Calculated properties

## Ru2HfGe in Fm-3m
r²SCAN results
reflectivity for light of wavelength 450 nm: 45 %
reflectivity for light of wavelength 550 nm: 52 %
reflectivity for light of wavelength 633 nm: 51 %
reflectivity for light of wavelength 650 nm: 51 %

## sodium zinc antimonide in P4/nmm
r²SCAN results
reflectivity for light of wavelength 450 nm: 49 %
reflectivity for light of wavelength 550 nm: 44 %
reflectivity for light of wavelength 633 nm: 40 %
reflectivity for light of wavelength 650 nm: 39 %